Simulation summary

Ag6Zn7 (space group I4/mmm) by DFT (r2SCAN) => E<sub>f</sub> -0.03 eV per atom